Simulation summary

| compound | space group | method | result |
|---|---|---|---|
| vacancy-ordered double perovskite cesium hexachlorotitanate | - | r2SCAN+rVV10 | electron density of states mass 8.3 m_e; effective density of conduction states at 300 K 6e+20 per cm³; distance to the next conduction band 0.00 eV; hole mass 2.5 m_e; hole density of states mass 8.9 m_e; effective density of valence states at 300 K 6.7e+20 per cm³ |
| N4H14S2O8 | No. 2 | r2SCAN+rVV10 | electron density of states mass 0.58 m_e; effective density of conduction states at 300 K 1.1e+19 per cm³; distance to the next conduction band 1.93 eV; hole mass 9.5 m_e; hole density of states mass 12 m_e; effective density of valence states at 300 K 9.9e+20 per cm³ |
| FeCaOS | No. 186 | r2SCAN meta-GGA | electron density of states mass 2.1 m_e; effective density of conduction states at 300 K 7.5e+19 per cm³; distance to the next conduction band of its spin 0.00 eV; hole mass 8.4 m_e; hole density of states mass 6.9 m_e; effective density of valence states at 300 K 4.5e+20 per cm³ |
| In2NaRbBr6 | No. 146 | r2SCAN+rVV10 | electron density of states mass 1.3 m_e; effective density of conduction states at 300 K 3.6e+19 per cm³; distance to the next conduction band 2.23 eV; hole mass 1.7 m_e; hole density of states mass 6.4 m_e; effective density of valence states at 300 K 4.1e+20 per cm³ |
| AgCs4IBr2 | No. 10 | r2SCAN+rVV10 | electron density of states mass 0.86 m_e; effective density of conduction states at 300 K 2e+19 per cm³; distance to the next conduction band 0.40 eV; hole mass 3.4 m_e; hole density of states mass 4.9 m_e; effective density of valence states at 300 K 2.7e+20 per cm³ |
| Pu2YRb3O9 | No. 156 | r2SCAN meta-GGA | electron density of states mass 14 m_e; effective density of conduction states at 300 K 1.3e+21 per cm³; distance to the next conduction band of its spin 0.00 eV; distance to the conduction bottom of the other spin 0.04 eV; hole mass 11 m_e; hole density of states mass 8.4 m_e |
| BiHo3K4Te8 | No. 166 | r2SCAN+rVV10 | electron density of states mass 1.2 m_e; effective density of conduction states at 300 K 3.3e+19 per cm³; distance to the next conduction band 0.00 eV; hole mass 0.69 m_e; hole density of states mass 1.3 m_e; effective density of valence states at 300 K 3.7e+19 per cm³ |
| CsCmPo2 | No. 166 | r2SCAN+rVV10 | electron density of states mass 0.97 m_e; effective density of conduction states at 300 K 2.4e+19 per cm³; distance to the next conduction band of its spin 0.23 eV; hole mass 0.57 m_e; hole density of states mass 0.89 m_e; effective density of valence states at 300 K 2.1e+19 per cm³ |
| C16H30N2NiO10 | No. 2 | r2SCAN+rVV10 | electron density of states mass 15 m_e; effective density of conduction states at 300 K 1.4e+21 per cm³; distance to the next conduction band of its spin 0.23 eV; distance to the conduction bottom of the other spin 0.49 eV; hole mass 7.4 m_e; hole density of states mass 5.1 m_e |
| UGeCl6 | No. 148 | r2SCAN+U | electron density of states mass 5.1 m_e; effective density of conduction states at 300 K 2.9e+20 per cm³; distance to the next conduction band of its spin 0.01 eV; distance to the conduction bottom of the other spin 1.04 eV; hole mass 0.88 m_e; hole density of states mass 0.53 m_e |
| Pb3(SeO3)2Cl2 | C2/c | r2SCAN meta-GGA | electron density of states mass 0.47 m_e; effective density of conduction states at 300 K 8e+18 per cm³; distance to the next conduction band 0.50 eV; hole mass 1.1 m_e; hole density of states mass 1.3 m_e; effective density of valence states at 300 K 3.7e+19 per cm³ |
| BaAl(BO3)F2 | P63/m | r2SCAN meta-GGA | electron density of states mass 0.46 m_e; effective density of conduction states at 300 K 7.8e+18 per cm³; distance to the next conduction band 1.07 eV; hole mass 5.5 m_e; hole density of states mass 19 m_e; effective density of valence states at 300 K 2e+21 per cm³ |
| C11H18N4S3 | No. 4 | r2SCAN+rVV10 | electron density of states mass 3.2 m_e; effective density of conduction states at 300 K 1.4e+20 per cm³; distance to the next conduction band 0.00 eV; hole mass 3.2 m_e; hole density of states mass 3.8 m_e; effective density of valence states at 300 K 1.9e+20 per cm³ |
| Na3H2At | No. 139 | r2SCAN meta-GGA | electron density of states mass 0.84 m_e; effective density of conduction states at 300 K 1.9e+19 per cm³; distance to the next conduction band 0.85 eV; hole mass 1.1 m_e; hole density of states mass 1.6 m_e; effective density of valence states at 300 K 5.3e+19 per cm³ |
| UTl2F6 | No. 71 | r2SCAN+U | electron density of states mass 16 m_e; effective density of conduction states at 300 K 1.5e+21 per cm³; distance to the next conduction band of its spin 0.01 eV; distance to the conduction bottom of the other spin 0.91 eV; hole mass 6.8 m_e; hole density of states mass 3.1 m_e |
| UCeH2Br4 | No. 187 | r2SCAN+rVV10 | electron density of states mass 13 m_e; effective density of conduction states at 300 K 1.1e+21 per cm³; distance to the next conduction band of its spin 0.06 eV; hole mass 38 m_e; hole density of states mass 19 m_e; effective density of valence states at 300 K 2.1e+21 per cm³ |